Calculated properties

- CaGaAlSe2S2 (P2_1, no. 4): HSE (remark: doubtful) m_e* 0.48 m0
- Mg2CdZn2O5 (R-3m), +1.5% uniaxial strain along [1-100]: r²SCAN c 37.71 Å, density ρ 5.999 g cm⁻³, average nearest-neighbour interatomic distance 2.140 Å, d_min(O–first shell) 2.105 Å, longest center-to-vertex distance in the O coordination polyhedron 2.340 Å, average transverse strain -0.401 %
- Pb4SSe2Te (Cmmm): HISS volume per atom 29.6 Å³ per atom
- TiPdZnIn (F-43m): HISS+SOC calculated band gap 0.00 eV